Relaxed structures from a DFT study of CF adsorbed on bare monoclinic ZrO2(-111)

They can include metastable forms and reference structures, such as a clean host or a free molecule. Learned potentials proposed many of the starting structures, and made any amorphous part.

A slab (CFO72Zr36, net moment 1 μB), relaxed in r2SCAN+rVV10 with the first 36 atoms held:
110
Lattice="11.9703 0 0 -4.9808 11.1149 0 0 0 26" pbc="T T F"
O 8.003 3.232 5
O 2.352 6.937 5
O -3.298 10.642 5
O 10.682 0.442 5.446
O 5.032 4.147 5.446
O -0.619 7.852 5.446
O 4.436 0.532 5.537
O -1.214 4.237 5.537
O 5.106 7.942 5.537
O 8.232 0.659 5.926
Zr 9.528 2.347 5.899
O 2.582 4.364 5.926
Zr 3.877 6.052 5.899
O -3.069 8.069 5.926
Zr -1.773 9.757 5.899
O 1.8 2.027 6.142
O 8.12 5.732 6.142
O 2.47 9.437 6.142
Zr 3.832 2.599 6.155
Zr -1.819 6.304 6.155
Zr 4.501 10.009 6.155
Zr 6.307 0.128 6.431
Zr 0.589 0.353 6.428
Zr 0.657 3.833 6.431
Zr 6.909 4.058 6.428
Zr 6.976 7.538 6.431
Zr 1.258 7.763 6.428
O 5.876 2.143 6.948
O 0.226 5.848 6.948
O 6.546 9.553 6.948
O -0.562 2.257 7.149
O 5.758 5.962 7.149
O 0.108 9.667 7.149
O 8.593 3.098 7.498
O 2.943 6.803 7.498
O -2.708 10.508 7.498
O 3.767 2.962 8.144
O -1.878 6.66 8.136
O 4.453 10.377 8.133
O 6.695 0.213 8.508
O 1.054 3.921 8.519
O 7.358 7.621 8.508
O 0.255 0.319 8.743
O 6.561 4.012 8.735
O 0.908 7.706 8.745
Zr -0.109 5.767 9.048
Zr 6.212 9.481 9.044
Zr 5.533 2.073 9.052
O 4.25 0.463 9.183
O -1.404 4.177 9.177
O 4.917 7.891 9.204
Zr -0.268 2.305 9.293
Zr 6.037 5.998 9.292
Zr 0.391 9.698 9.286
Zr 8.617 3.613 9.515
Zr 2.965 7.308 9.52
Zr -2.676 11.027 9.518
O 9.753 1.724 9.617
O 4.084 5.433 9.594
O -1.56 9.122 9.606
Zr 8.451 0.133 9.739
Zr -2.857 7.533 9.747
Zr 2.825 3.834 9.804
O 1.789 1.91 10.123
O 8.079 5.598 10.085
O 2.459 9.301 10.058
O 7.305 1.98 10.289
O 1.63 5.678 10.319
O -4.011 9.385 10.286
O 4.564 2.915 10.662
O -1.126 6.613 10.668
O 5.24 10.354 10.664
O -0.225 2.879 11.308
O 6.026 6.505 11.319
O 0.433 10.227 11.301
O 8.935 3.632 11.639
O -2.378 11.006 11.623
O 3.26 7.336 11.669
O 8.125 0.057 11.84
O -3.213 7.475 11.857
O 2.575 3.846 11.957
Zr 1.443 1.867 12.398
Zr 7.715 2.058 12.365
Zr 7.703 5.539 12.379
Zr 1.924 5.827 12.404
Zr 2.118 9.257 12.352
Zr -3.609 9.495 12.354
O 0.824 7.607 12.526
O 0.237 0.207 12.614
O 6.584 3.819 12.645
Zr -1.205 7.015 12.643
Zr 5.185 10.764 12.635
Zr 4.581 3.098 12.73
O 5.822 1.44 12.949
Zr -1.204 3.567 12.903
O 0.063 5.283 12.942
Zr 5.151 7.391 12.913
O 6.443 9.008 12.918
Zr -0.526 10.875 12.926
O 9.581 1.671 13.263
O -1.759 9.058 13.284
O 3.99 9.228 13.342
O 3.302 1.584 13.368
O -2.389 5.457 13.352
O 0.335 2.686 13.801
O 3.59 5.982 13.809
O 6.606 6.387 13.795
O 1.014 9.988 13.806
C 4.098 4.77 14.194
F 4.479 4.838 15.489

A slab (CFO72Zr36, net moment 1 μB), relaxed in r2SCAN+rVV10 with the first 36 atoms held:
110
Lattice="11.9703 0 0 -4.9808 11.1149 0 0 0 26" pbc="T T F"
O 8.003 3.232 5
O 2.352 6.937 5
O -3.298 10.642 5
O 10.682 0.442 5.446
O 5.032 4.147 5.446
O -0.619 7.852 5.446
O 4.436 0.532 5.537
O -1.214 4.237 5.537
O 5.106 7.942 5.537
O 8.232 0.659 5.926
Zr 9.528 2.347 5.899
O 2.582 4.364 5.926
Zr 3.877 6.052 5.899
O -3.069 8.069 5.926
Zr -1.773 9.757 5.899
O 1.8 2.027 6.142
O 8.12 5.732 6.142
O 2.47 9.437 6.142
Zr 3.832 2.599 6.155
Zr -1.819 6.304 6.155
Zr 4.501 10.009 6.155
Zr 6.307 0.128 6.431
Zr 0.589 0.353 6.428
Zr 0.657 3.833 6.431
Zr 6.909 4.058 6.428
Zr 6.976 7.538 6.431
Zr 1.258 7.763 6.428
O 5.876 2.143 6.948
O 0.226 5.848 6.948
O 6.546 9.553 6.948
O -0.562 2.257 7.149
O 5.758 5.962 7.149
O 0.108 9.667 7.149
O 8.593 3.098 7.498
O 2.943 6.803 7.498
O -2.708 10.508 7.498
O 3.776 2.952 8.136
O -1.882 6.643 8.139
O 4.444 10.366 8.137
O 6.692 0.214 8.512
O 1.038 3.918 8.514
O 7.362 7.625 8.509
O 0.243 0.305 8.743
O 6.562 4.006 8.733
O 0.907 7.711 8.734
Zr 5.539 2.068 9.049
Zr 6.211 9.478 9.049
Zr -0.107 5.774 9.05
O 4.254 0.469 9.214
O -1.394 4.175 9.25
O 4.921 7.882 9.204
Zr -0.276 2.293 9.32
Zr 6.043 5.996 9.288
Zr 0.392 9.698 9.29
Zr 8.614 3.606 9.513
Zr 2.966 7.313 9.517
Zr -2.684 11.008 9.508
O 9.737 1.724 9.612
O 4.092 5.428 9.597
O -1.569 9.132 9.585
Zr 8.448 0.12 9.757
Zr 2.803 3.838 9.752
Zr -2.854 7.537 9.758
O 1.798 1.893 10.064
O 8.093 5.592 10.072
O 2.445 9.297 10.065
O 7.3 1.982 10.296
O 1.651 5.685 10.289
O -4.007 9.389 10.297
O 4.572 2.948 10.663
O -1.081 6.675 10.661
O 5.226 10.348 10.663
O 6.052 6.502 11.313
O 0.398 10.167 11.319
O -0.233 2.747 11.364
O 8.895 3.651 11.678
O 3.235 7.337 11.658
O -2.411 11.053 11.654
O 2.468 3.743 11.848
O 8.095 0.031 11.852
O -3.196 7.465 11.85
Zr 1.471 1.797 12.311
Zr 7.673 2.045 12.373
Zr 7.724 5.557 12.382
Zr 2.025 5.75 12.379
Zr 2.093 9.231 12.385
Zr -3.631 9.472 12.384
O 0.207 0.171 12.639
Zr -1.143 6.999 12.646
Zr 5.171 10.702 12.645
Zr 4.512 3.289 12.65
O 6.54 3.863 12.662
O 0.89 7.543 12.72
O 0.09 5.176 12.78
O 5.772 1.516 12.873
Zr -1.292 3.583 12.897
Zr 5.11 7.253 12.913
O 6.421 8.938 12.88
Zr -0.519 10.944 12.921
O 9.564 1.635 13.225
O 3.346 1.726 13.335
O 3.9 5.356 13.267
O -2.358 5.482 13.345
O -1.75 9.068 13.262
O 3.971 9.147 13.357
O 6.638 6.371 13.81
O 1.011 10.067 13.812
C 0.462 2.591 14.269
O -0.448 3.289 14.826
F 0.803 1.454 15.03

A slab (CFO72Zr36, net moment 1 μB), relaxed in r2SCAN+rVV10 with the first 36 atoms held:
110
Lattice="11.9703 0 0 -4.9808 11.1149 0 0 0 26" pbc="T T F"
O 8.003 3.232 5
O 2.352 6.937 5
O -3.298 10.642 5
O 10.682 0.442 5.446
O 5.032 4.147 5.446
O -0.619 7.852 5.446
O 4.436 0.532 5.537
O -1.214 4.237 5.537
O 5.106 7.942 5.537
O 8.232 0.659 5.926
Zr 9.528 2.347 5.899
O 2.582 4.364 5.926
Zr 3.877 6.052 5.899
O -3.069 8.069 5.926
Zr -1.773 9.757 5.899
O 1.8 2.027 6.142
O 8.12 5.732 6.142
O 2.47 9.437 6.142
Zr 3.832 2.599 6.155
Zr -1.819 6.304 6.155
Zr 4.501 10.009 6.155
Zr 6.307 0.128 6.431
Zr 0.589 0.353 6.428
Zr 0.657 3.833 6.431
Zr 6.909 4.058 6.428
Zr 6.976 7.538 6.431
Zr 1.258 7.763 6.428
O 5.876 2.143 6.948
O 0.226 5.848 6.948
O 6.546 9.553 6.948
O -0.562 2.257 7.149
O 5.758 5.962 7.149
O 0.108 9.667 7.149
O 8.593 3.098 7.498
O 2.943 6.803 7.498
O -2.708 10.508 7.498
O 3.769 2.963 8.141
O -1.875 6.657 8.13
O 4.45 10.384 8.139
O 6.699 0.223 8.511
O 1.044 3.909 8.523
O 7.364 7.634 8.506
O 0.255 0.322 8.733
O 6.556 4.009 8.737
O 0.905 7.715 8.743
Zr 5.535 2.075 9.044
Zr 6.206 9.482 9.045
Zr -0.09 5.774 9.059
O 4.254 0.465 9.176
O -1.391 4.164 9.231
O 4.92 7.894 9.183
Zr -0.291 2.3 9.314
Zr 6.038 6.017 9.301
Zr 0.409 9.704 9.306
Zr 8.605 3.616 9.506
Zr 2.955 7.316 9.525
Zr -2.666 10.994 9.476
O 9.736 1.736 9.616
O 4.099 5.427 9.593
O -1.545 9.125 9.629
Zr -2.859 7.528 9.739
Zr 8.444 0.127 9.764
Zr 2.803 3.877 9.777
O 1.809 1.879 10.077
O 8.078 5.605 10.062
O 2.465 9.311 10.064
O 7.297 1.987 10.304
O 1.655 5.684 10.301
O -3.999 9.41 10.287
O -1.164 6.568 10.638
O 4.548 2.926 10.668
O 5.268 10.394 10.661
O 6.06 6.568 11.318
O 0.476 10.311 11.304
O -0.201 2.735 11.399
O 8.919 3.661 11.644
O 3.312 7.347 11.606
O -2.376 11.07 11.623
O -3.188 7.495 11.841
O 8.13 0.053 11.869
O 2.43 3.753 11.897
Zr 1.587 1.755 12.198
O 0.79 7.624 12.242
Zr 7.695 2.056 12.38
Zr 7.697 5.602 12.377
Zr 2.134 9.198 12.405
Zr -3.617 9.485 12.369
Zr 2.064 5.836 12.484
Zr 4.547 3.303 12.644
O 6.573 3.87 12.604
Zr -1.14 7.05 12.595
Zr 5.217 10.742 12.635
O 0.291 0.247 12.754
Zr -1.319 3.669 12.84
O 0.122 5.246 12.948
O 6.457 8.983 12.872
Zr -0.462 10.949 12.919
O 5.817 1.531 12.988
Zr 5.059 7.264 12.954
O 4.083 5.262 13.112
O 9.607 1.711 13.239
O -1.733 9.088 13.239
O 3.322 1.72 13.338
O -2.365 5.492 13.302
O 4.042 9.22 13.319
O 6.643 6.406 13.816
O 1.002 9.985 13.818
F 2.578 7.092 14.048
O 0.55 2.62 14.176
C -0.312 3.023 14.916

A slab (CFO72Zr36, net moment 1 μB), relaxed in r2SCAN+rVV10 with the first 36 atoms held:
110
Lattice="11.9703 0 0 -4.9808 11.1149 0 0 0 26" pbc="T T F"
O 8.003 3.232 5
O 2.352 6.937 5
O -3.298 10.642 5
O 10.682 0.442 5.446
O 5.032 4.147 5.446
O -0.619 7.852 5.446
O 4.436 0.532 5.537
O -1.214 4.237 5.537
O 5.106 7.942 5.537
O 8.232 0.659 5.926
Zr 9.528 2.347 5.899
O 2.582 4.364 5.926
Zr 3.877 6.052 5.899
O -3.069 8.069 5.926
Zr -1.773 9.757 5.899
O 1.8 2.027 6.142
O 8.12 5.732 6.142
O 2.47 9.437 6.142
Zr 3.832 2.599 6.155
Zr -1.819 6.304 6.155
Zr 4.501 10.009 6.155
Zr 6.307 0.128 6.431
Zr 0.589 0.353 6.428
Zr 0.657 3.833 6.431
Zr 6.909 4.058 6.428
Zr 6.976 7.538 6.431
Zr 1.258 7.763 6.428
O 5.876 2.143 6.948
O 0.226 5.848 6.948
O 6.546 9.553 6.948
O -0.562 2.257 7.149
O 5.758 5.962 7.149
O 0.108 9.667 7.149
O 8.593 3.098 7.498
O 2.943 6.803 7.498
O -2.708 10.508 7.498
O 3.78 2.971 8.139
O -1.882 6.668 8.141
O 4.446 10.37 8.13
O 6.695 0.224 8.507
O 1.048 3.927 8.511
O 7.366 7.616 8.52
O 0.234 0.306 8.745
O 6.574 4.024 8.733
O 0.907 7.715 8.735
Zr 5.538 2.07 9.046
Zr -0.116 5.781 9.043
Zr 6.23 9.478 9.058
O 4.25 0.483 9.185
O -1.399 4.171 9.179
O 4.927 7.871 9.207
Zr -0.262 2.294 9.306
Zr 6.03 6.004 9.305
Zr 0.387 9.72 9.302
Zr 8.632 3.591 9.485
Zr 2.959 7.323 9.501
Zr -2.696 11.019 9.526
O 9.755 1.717 9.637
O 4.086 5.438 9.61
O -1.552 9.132 9.594
Zr 8.443 0.118 9.742
Zr 2.795 3.832 9.763
Zr -2.85 7.577 9.778
O 1.794 1.901 10.066
O 8.121 5.59 10.081
O 2.428 9.309 10.065
O 7.301 1.998 10.292
O 1.649 5.693 10.302
O -3.996 9.388 10.3
O 5.153 10.263 10.643
O 4.6 2.983 10.663
O -1.099 6.634 10.665
O -0.193 2.903 11.303
O 0.413 10.273 11.319
O 6.101 6.466 11.374
O 8.908 3.661 11.636
O 3.298 7.364 11.633
O -2.34 11.051 11.61
O 8.118 0.083 11.849
O 2.485 3.76 11.872
O -3.215 7.464 11.9
O 0.117 0.212 12.244
Zr 7.884 5.487 12.23
Zr 1.46 1.788 12.404
Zr 7.688 2.077 12.374
Zr 2.048 5.763 12.373
Zr 2.057 9.309 12.378
Zr -3.585 9.539 12.486
Zr 4.543 3.323 12.637
Zr -1.095 7.008 12.638
O 0.937 7.577 12.593
Zr 5.183 10.743 12.599
O 6.593 3.964 12.781
Zr 5.003 7.344 12.847
O 5.786 1.575 12.868
Zr -1.135 3.542 12.915
O 6.447 8.937 12.945
O 0.178 5.237 12.984
Zr -0.588 10.964 12.951
O -1.56 8.969 13.115
O 9.57 1.675 13.242
O 3.369 1.803 13.323
O -2.306 5.429 13.325
O 3.952 5.43 13.253
O 3.961 9.179 13.32
O 0.331 2.578 13.816
O 1.001 10.112 13.816
F -3.087 10.784 14.057
C 6.811 6.321 14.29
O 5.916 6.794 14.92
